Computed values

Hf6C5N (C2/m) by PBEsol => modulus of rigidity 202 GPa, Young's modulus E 480 GPa
Ir3NiGe4 (Pm) by r2SCAN => modulus of rigidity 78 GPa, Young's modulus E 204 GPa
GaNaCl4 (P2_12_12_1) by r2SCAN => modulus of rigidity 6 GPa, Young's modulus E 15 GPa
BaGe3 (I4/mmm) by r2SCAN+rVV10 => modulus of rigidity 40 GPa, Young's modulus E 94 GPa
La4P2I3 (P-3m1) by r2SCAN+D4 => modulus of rigidity 15 GPa, Young's modulus E 39 GPa
PbRh2Pr (Fm-3m) by r2SCAN => modulus of rigidity 22 GPa, Young's modulus E 62 GPa
NiTa4Ge (P4/mcc) by r2SCAN => modulus of rigidity 128 GPa, Young's modulus E 323 GPa
CaCu5-type Fe5Gd by r2SCAN => modulus of rigidity 63 GPa, Young's modulus E 160 GPa
NbTi2O6 (Cmmm) by r2SCAN => modulus of rigidity 109 GPa, Young's modulus E 282 GPa
WAl8Cd15Ag8O32 (I-4) by r2SCAN => modulus of rigidity 17 GPa, Young's modulus E 49 GPa
Ga3ZnON3 (P3m1) by r2SCAN+rVV10 => modulus of rigidity 92 GPa, Young's modulus E 238 GPa
Cd4Au2Mg5 (C2/m) by r2SCAN => modulus of rigidity 21 GPa, Young's modulus E 56 GPa
rock-salt TaN by r2SCAN => modulus of rigidity 120 GPa, Young's modulus E 324 GPa [experimental value: TaN (ε, P-62m): Young's modulus 575.65 GPa (293 K)]
Td-IrTaTe4 by r2SCAN+rVV10 => modulus of rigidity 19 GPa, Young's modulus E 50 GPa
WRb2O4 (C2/m) by r2SCAN => modulus of rigidity 10 GPa, Young's modulus E 27 GPa
RhPrSi2 (Cmcm) by r2SCAN => modulus of rigidity 53 GPa, Young's modulus E 139 GPa